Calculated properties

According to r2SCAN, diffusion of Cl along the Σ3 (111) symmetric tilt grain boundary with a [1-10] tilt axis in bcc Mo (remark: this method missed its lab check) has an E_segr vs the solute in its ground-state site in bulk Mo (<0 = bound) of -1.93 eV.